Calculated properties

We ran TASK on interstitial hydrogen close to the interface between pseudomorphic Al0.25Ga0.75N and GaN(0001) (2.7 Å into the GaN from interface 1, the Ga face, (0001), of GaN against Al0.25Ga0.75N, bonded to 1 Ga + 1 N at charge +1, bonded to 3 Ga at charge -1) (remark: one site in one model; the same calculation in HSE06 missed its lab check) and found that its effective correlation energy U (charge 0) is -1.90 eV.
We ran HSE06 on an O-vacancy defect near the Hf0.5Zr0.5O2(100) (orthorhombic)/SiO2 (amorphous) interface (0.7 Å into the orthorhombic Hf0.5Zr0.5O2 layer from interface 1, coordinated by 1 Hf plus 1 Zr) (remark: one site in one model; this method missed its lab check) and found that its effective correlation energy U (charge +1) is 0.45 eV.
When a peroxide-type STH defect (q = +2) in a-In2O3 (on atoms no more than a few Å from an O site at the VB top that originally had 2.05 Å, 2.07 Å and 2.08 Å bonds to In) is calculated with HISS (remark: a learned potential made the glass; not checked against measurements, and a related check on crystals missed; a single hole may be bound too weakly; one site in one model; includes a lasting rearrangement of the glass), the effective correlation energy U is -0.75 eV.
We ran HSE06 (relaxed in HSE06) on N on O's site in amorphous In-Ga-Zn oxide (In:Ga:Zn = 10:1:1) (at an O site originally bonded to Zn at 1.97 Å, In at 2.13 Å, Ga at 2.15 Å, In at 2.21 Å) (remark: a learned potential made the glass; not checked against measurements, and a related check on crystals missed; one site in one model) and found that its effective correlation energy U is 0.27 eV.
When an interstitial O2 molecule in amorphous In-Zn oxide (In:Zn = 1:3) (at a site beside a void where it rests at charge 0 as a triplet O2 molecule, with O bonded to Zn at 2.23 Å, and O bonded to In at 2.48 Å) is calculated with DD-PBE0 (remark: a learned potential made the glass; not checked against measurements, and a related check on crystals missed; one site in one model), the effective correlation energy U is 1.05 eV.
We ran r²SCAN on N occupying the oxygen site in underdense a-InGaZnO4 (ρ = 5.53 g cm⁻³) (oxygen site, original nearest neighbors: Zn 1.96 Å, In 2.05 Å, In 2.07 Å) (remark: a learned potential made the glass; not checked against measurements, and a related check on crystals missed; a single hole may be bound too weakly; one site in one model; includes a lasting rearrangement of the glass; the holes would rather be in the valence band) and found that its effective correlation energy U is 0.98 eV.
We ran r²SCAN+rVV10 on a Se vacancy near the interface of amorphous HfO2 on monolayer WSe2 (1.6 Å deep in single-layer WSe2 (interface 1), W-coordinated site, CN = 3) (remark: one site in one model; the same calculation in HSE06 missed its lab check) and found that its effective correlation energy U (charge -1) is 0.48 eV and its effective correlation energy U (charge -2) is 0.60 eV.
When H interstitial near the amorphous Al2O3/amorphous SiO2 interface (site in a-Al2O3 at 2.1 Å from interface no. 1, bound to 1 O in the +1 state and to 2 Al in the -1 state) is calculated with HSE06 (remark: one site in one model; its depth differs with its charge; this method missed its lab check), the effective correlation energy U (charge 0) is -3.03 eV.
When V_S near the a-Al2O3/1L-MoS2 interface (1.5 Å deep in single-layer MoS2 (interface 2), Mo-coordinated site, CN = 3) is calculated with r²SCAN+rVV10 (remark: one site in one model; a nearby site is lower; a lower state of another sort isn't counted; a broken-symmetry spin state; the same calculation in HSE06 missed its lab check), the effective correlation energy U (charge -1) is 0.60 eV.
We ran r²SCAN on an O vacancy near the interface of amorphous ZrO2 on amorphous Al2O3 (0.9 Å into the amorphous Al2O3 from interface 1, at a site bonded to 2 Al + 1 Zr) (remark: one site in one model; includes a wider rearrangement of the stack; not converged with the cell's size; a lower structure may be missing; the same calculation in HSE06 missed its lab check) and found that its effective correlation energy U (charge +1) is -0.54 eV.
When self-trapped holes (a peroxide at charge +2) in amorphous In-Ga-Zn oxide (In:Ga:Zn = 1:4:1) (on atoms within a few Å of an O site at the top of the valence band, originally bonded to Ga at 1.84 Å, Zn at 2.04 Å, Ga at 2.18 Å, In at 2.27 Å) is calculated with HISS (remark: a learned potential made the glass; not checked against measurements, and a related check on crystals missed; a single hole may be bound too weakly; one site in one model; includes a lasting rearrangement of the glass), the effective correlation energy U is -0.46 eV.
We ran HSE06 on a Si vacancy near the interface of coherently strained Si0.75Ge0.25 on a Si(001) substrate (0.7 Å deep on the Si side of interface 1, 4 Si bonds at the site) (remark: one site in one model; a nearby site is lower; a lower state of another sort isn't counted; this method missed its lab check) and found that its effective correlation energy U (charge +1) is 0.13 eV, its effective correlation energy U (charge 0) is 0.55 eV and its effective correlation energy U (charge -1) is 0.07 eV.
When interstitial H near the interfaces of HfO2 on an interfacial SiO2 layer on Si(110) (1.7 Å into the amorphous SiO2 from interface 4, the lower (110) face of Si against SiO2, bonded to 1 O at charge +1, bonded to 2 Hf at charge -1) is calculated with r²SCAN (remark: one site in one model; the H stays a proton, with its electrons on the stack's own atoms; a charge may be bound only by the small cell; its depth differs with its charge; the same calculation in HSE06 missed its lab check), the effective correlation energy U (charge 0) is -1.24 eV.
When oxygen interstitial (O_i) in amorphous Ga-Zn oxide with Ga:Zn = 5:1 (at a site where it rests at charge 0 as a peroxide ion, with O bonded to Ga at 1.89 Å, and O bonded to Ga at 1.93 Å, Ga at 1.96 Å) is calculated with HSE06 (remark: a learned potential made the glass; not checked against measurements, and a related check on crystals missed; a single hole may be bound too weakly; one site in one model), the effective correlation energy U is -1.17 eV.
When an N(Al)3 dangling-bond defect near the Al0.25Ga0.75N(0001)/Al2O3 interface (Al2O3/Al0.25Ga0.75N interface 2, nitrogen-polar (000-1) orientation of the Al0.25Ga0.75N, 1.3 Å into the Al0.25Ga0.75N) is calculated with HSE06 (remark: one site in one model; this method failed its lab check on Si and SiC), the effective correlation energy U (charge 0) is 0.84 eV.
We ran HSE06 on interstitial O2 in an amorphous In–Ga–Zn oxide with atomic ratio In:Ga:Zn = 1:3:2 (site next to a void, relaxing at q = 0 to triplet O2 with no O–metal bonds) (remark: a learned potential made the glass; not checked against measurements, and a related check on crystals missed; one site in one model) and found that its effective correlation energy U is -0.19 eV.